Simulation summary

DD-RSH-CAM run on HfZrO4 (P-1), O-site N, at the 2i position of the ordered alloy, a site surrounded by 1 Hf, 2 Zr and 1 O atoms at 2.20 Å on average finished: distance between N and its nearest neighbor O in the +5 charge state = 1.22 angstrom, N dopant offset from the lattice site at q = +5 = 2.14 angstrom, distance between N and its nearest neighbor O in the +4 charge state = 1.33 angstrom, N dopant offset from the lattice site at q = +4 = 2.11 angstrom, distance between N and its nearest neighbor O in the +2 charge state = 1.38 angstrom, N dopant offset from the lattice site at q = +2 = 0.95 angstrom
HSE06 hybrid DFT run on α-quartz GeO2 (P3121), interstitial N (remark: this charge state isn't settled) finished: distance between N and its nearest neighbor O in the +3 charge state = 1.18 angstrom, distance between N and its nearest neighbor O in the +2 charge state = 1.12 angstrom, distance between N and its nearest neighbor O in the +1 charge state = 1.17 angstrom, distance between N and its nearest neighbor O in the 0 charge state = 1.26 angstrom, distance between N and its nearest neighbor O in the -1 charge state = 1.42 angstrom
DD-RSH-CAM run on hexagonal La2O3 (P-3m1), interstitial N finished: distance between N and its nearest neighbor O in the +3 charge state = 1.23 angstrom, distance between N and its nearest neighbor O in the +2 charge state = 1.33 angstrom, distance between N and its nearest neighbor O in the +1 charge state = 1.22 angstrom, distance between N and its nearest neighbor O in the 0 charge state = 1.33 angstrom, distance between N and its nearest neighbor O in the -1 charge state = 1.40 angstrom
DD-RSH-CAM run on tetragonal BaTiO3 (P4mm), N on O's site, on the 2c site with 2 Ti neighbours at a mean 1.99 Å (remark: the perfect host is probably unstable at 0 K) finished: distance between N and its nearest neighbor O in the +2 charge state = 1.33 angstrom, N dopant offset from the lattice site at q = +2 = 0.21 angstrom, distance between N and its nearest neighbor Ti in the -1 charge state = 1.86 angstrom, N dopant offset from the lattice site at q = -1 = 0.03 angstrom
HSE06 hybrid DFT run on Pb2ZrTiO6 (R3m), O-site N, 9b site bonded to 1 Zr, 1 Ti and 1 Pb, average bond length 2.19 Å finished: distance between N and its nearest neighbor O in the +5 charge state = 1.26 angstrom, N dopant offset from the lattice site at q = +5 = 2.23 angstrom, distance between N and its nearest neighbor O in the +4 charge state = 1.34 angstrom, N dopant offset from the lattice site at q = +4 = 1.83 angstrom, distance between N and its nearest neighbor Ti in the -1 charge state = 1.93 angstrom, N dopant offset from the lattice site at q = -1 = 0.06 angstrom
DD-RSH-CAM run on ferroelectric LiTaO3, N interstitial defect finished: distance between N and its nearest neighbor O in the +3 charge state = 1.23 angstrom, distance between N and its nearest neighbor O in the +2 charge state = 1.33 angstrom, distance between N and its nearest neighbor O in the 0 charge state = 1.30 angstrom, distance between N and its nearest neighbor O in the -1 charge state = 1.46 angstrom, distance between N and its nearest neighbor Ta in the -3 charge state = 2.05 angstrom
HSE06 hybrid DFT run on alpha-Ga2O3 (R-3c), interstitial N finished: distance between N and its nearest neighbor O in the +5 charge state = 1.24 angstrom, distance between N and its nearest neighbor O in the +3 charge state = 1.40 angstrom, distance between N and its nearest neighbor O in the 0 charge state = 1.30 angstrom, distance between N and its nearest neighbor O in the -1 charge state = 1.40 angstrom
HSE06 hybrid DFT run on anatase TiO2 (I4_1/amd), N interstitial defect (remark: this charge state isn't settled) finished: distance between N and its nearest neighbor O in the +5 charge state = 1.23 angstrom, distance between N and its nearest neighbor O in the +3 charge state = 1.25 angstrom, distance between N and its nearest neighbor O in the -1 charge state = 1.43 angstrom
DD-RSH-CAM run on ferroelectric LiNbO3, N interstitial defect (remark: this charge state isn't settled) finished: distance between N and its nearest neighbor O in the +5 charge state = 1.22 angstrom, distance between N and its nearest neighbor O in the +2 charge state = 1.33 angstrom, distance between N and its nearest neighbor O in the 0 charge state = 1.28 angstrom, distance between N and its nearest neighbor O in the -1 charge state = 1.41 angstrom, distance between N and its nearest neighbor Nb in the -3 charge state = 2.06 angstrom
r2SCAN meta-GGA run on HfO2 (Pca21), N on O's site, on the 4a site with 3 Hf + 1 O neighbours at a mean 2.21 Å finished: distance between N and its nearest neighbor O in the +5 charge state = 1.29 angstrom, N dopant offset from the lattice site at q = +5 = 1.86 angstrom, distance between N and its nearest neighbor O in the +4 charge state = 1.35 angstrom, N dopant offset from the lattice site at q = +4 = 1.54 angstrom
HSE06 hybrid DFT run on periclase (MgO), N interstitial defect finished: distance between N and its nearest neighbor O in the +3 charge state = 1.40 angstrom, distance between N and its nearest neighbor O in the +1 charge state = 1.22 angstrom, distance between N and its nearest neighbor O in the 0 charge state = 1.32 angstrom, distance between N and its nearest neighbor O in the -1 charge state = 1.44 angstrom
DD-RSH-CAM run on B-Ta2O5, O-site N, 8f Wyckoff site, 2 Ta neighbours, mean distance 1.92 Å (remark: this charge state isn't settled) finished: distance between N and its nearest neighbor O in the +5 charge state = 1.19 angstrom, N dopant offset from the lattice site at q = +5 = 1.82 angstrom, distance between N and its nearest neighbor Ta in the -1 charge state = 1.81 angstrom, N dopant offset from the lattice site at q = -1 = 0.09 angstrom
r2SCAN meta-GGA run on bixbyite In2O3, N interstitial defect finished: distance between N and its nearest neighbor O in the +3 charge state = 1.29 angstrom, distance between N and its nearest neighbor O in the +2 charge state = 1.36 angstrom, distance between N and its nearest neighbor O in the +1 charge state = 1.26 angstrom, distance between N and its nearest neighbor O in the 0 charge state = 1.34 angstrom
r2SCAN meta-GGA run on α-quartz SiO2 (P3_221), N interstitial defect finished: distance between N and its nearest neighbor O in the +3 charge state = 1.12 angstrom, distance between N and its nearest neighbor O in the +2 charge state = 1.15 angstrom, distance between N and its nearest neighbor O in the +1 charge state = 1.22 angstrom, distance between N and its nearest neighbor O in the 0 charge state = 1.31 angstrom, distance between N and its nearest neighbor O in the -1 charge state = 1.44 angstrom, distance between N and its nearest neighbor Si in the -3 charge state = 1.67 angstrom
r2SCAN meta-GGA run on wurtzite BeO, O-site N finished: distance between N and its nearest neighbor O in the +4 charge state = 1.32 angstrom, N dopant offset from the lattice site at q = +4 = 1.60 angstrom, distance between N and its nearest neighbor O in the +3 charge state = 1.30 angstrom, N dopant offset from the lattice site at q = +3 = 1.21 angstrom, distance between N and its nearest neighbor O in the +2 charge state = 1.48 angstrom, N dopant offset from the lattice site at q = +2 = 0.66 angstrom